Calculations on electrons in BaAl2Te4 (Cccm) with HSE06 + spin-orbit coupling yield a peak relaxation-time-normalized power factor at room temperature of 2.3 ×10¹⁰ W/(m K² s), a peak relaxation-time-normalized power factor at 600 K of 6.2 ×10¹⁰ W/(m K² s) and a peak relaxation-time-normalized power factor at 900 K of 11 ×10¹⁰ W/(m K² s).

Calculations on holes in CaC2O4 (Pmna) with r2SCAN + spin-orbit coupling (remark: The holes are so heavy that they may hop rather than move in bands, which the calculation assumes) yield a peak relaxation-time-normalized power factor at room temperature of 3.9 ×10¹⁰ W/(m K² s), a peak relaxation-time-normalized power factor at 600 K of 2.8 ×10¹⁰ W/(m K² s) and a peak relaxation-time-normalized power factor at 900 K of 2.3 ×10¹⁰ W/(m K² s).